Simulation summary

PBEsol run on RuHf, thin film exposing the (110) face, around 11 angstroms thick, outermost hafnium swapped out for gallium finished: electronic density of states near the Fermi level (within about 0.2 eV) = 0.358 states/eV per atom